crystal, symmetry, theory, remark, formation energy [eV/atom]
cubic ScZn₂Zr, #225, PBEsol, -, -0.32
BeAg2SnTe4, I-4, optB86b-vdW, doubtful: it includes the strain energy of another functional's geometry, -0.14